Simulation summary

Calculations on randomly distributed O interstitials in VSi₂ [P6₂22, No. 180] (3.2 for every 100 sites of the host lattice, starting from ferromagnetic order) with LDA on PBEsol geometries (remark: the interstitials may not be on their most stable site) yield a site-averaged absolute magnetic moment of 0.00 Bohr magnetons and a largest local magnetic moment magnitude of 0.00 Bohr magnetons.
Calculations on Ni lattice sites left vacant at random in Ni₃Al [Pm-3m, No. 221] (8% of Ni sites or 5.8 defects per 100 total sites, initial magnetic moments parallel) with GGA-PBEsol (remark: any ferromagnetism of this host is weak, and may not be real) yield a site-averaged absolute magnetic moment of 0.12 Bohr magnetons and a largest local magnetic moment magnitude of 0.25 Bohr magnetons.